Calculated properties

When Ba<sub>2</sub>Cd(BO<sub>3</sub>)<sub>2</sub> (C2/m, no. 12) is calculated with r2SCAN meta-GGA, the elastic constant (C11) is 178 GPa, the elastic constant (C12) is 77.3 GPa, the elastic constant (C13) is 44.3 GPa, the elastic constant (C22) is 216 GPa, the elastic constant (C23) is 57.9 GPa and the elastic constant (C33) is 102 GPa.

When MgMnTi<sub>2</sub>O<sub>6</sub> (R3, no. 146) is calculated with r2SCAN+U, the elastic constant (C15) is -6.5 GPa.